- α-cristobalite SiO2(101) with 4.9 single silanols per nm², band of the scissor of OH2 bonded to Y (one mode per cell) at the reacting site before the step Y-O-H* + HfCl4 → Y-O-HfCl3* + HCl (earlier: YCp3 binds at O-H and loses Cp as CpH, then H2O replaces the grafted group's Cp with OH, releasing CpH (twice)), 1.6 nm² cell: PBEsol (remark: such values missed their lab check in r2SCAN+rVV10; one OH had gained or lost an atom beforehand, which the equation doesn't show) harmonic wavenumber 1519 cm-1